DFT results

According to PBEsol, Ca4SeTe3 (space group Cmmm, orthorhombic) has a volume of 29.7 A^3/atom.